Co2SnGe2 (space group P-3m1), on the lattice of Co2GaGe2 by HSE -> calculated band gap 0.00 eV
Mg2YSi2 (space group I4/mmm) by MS1 -> formation energy -0.33 eV per atom